{"compound": "PrRh6Ge4", "space_group": "P-6m2", "method": "r²SCAN", "interband part of Im ε(ω) at a photon energy of 0.5 eV": 37, "interband part of Im ε(ω) at a photon energy of 0.75 eV": 44, "interband part of Im ε(ω) at a photon energy of 1 eV": 35, "interband part of Im ε(ω) at a photon energy of 1.25 eV": 28, "interband part of Im ε(ω) at a photon energy of 1.5 eV": 28, "interband part of Im ε(ω) at a photon energy of 2 eV": 21}
{"compound": "V₄InSnC₂", "space_group": "P6̄m2", "method": "r²SCAN", "logarithmic derivative of the magnetic moment with respect to volume": 16.7, "inverse volume compressibility [GPa]": 142}